Computed values

Q: What does MACE-MPA-0 (machine-learned potential) give for orthorhombic Zr3VCo2 (#42) (remark: doubtful: the cell and its end members may not have kept one structure)?
A: The energy of mixing from V2Co and Zr2Co in the I4/mcm structure is 57.48 meV/atom.

Q: What does MACE-MPA-0 (machine-learned potential) give for orthorhombic ZrVCo (#74) (remark: doubtful: the cell and its end members may not have kept one structure)?
A: The energy of mixing from V2Co and Zr2Co in the I4/mcm structure is -67.35 meV/atom.